tetragonal diiron boride (No. 140), at 8 GPa
functional: SOGGA
remark: without LO-TO splitting
highest phonon wavenumber at q = 0 (without LO–TO splitting): 629 cm-1

B₂GaInN₄ (No. 121)
functional: GGA-PBEsol
remark: without LO-TO splitting
highest phonon wavenumber at q = 0 (without LO–TO splitting): 897 cm-1

Ti3Rh2Pd (P4/mmm)
functional: SevenNet-0 (machine-learned potential)
remark: without LO-TO splitting
highest phonon wavenumber at q = 0 (without LO–TO splitting): 189 cm-1

In2AlGaO4 (C2)
functional: GGA-PBEsol
remark: without LO-TO splitting
highest phonon wavenumber at q = 0 (without LO–TO splitting): 732 cm-1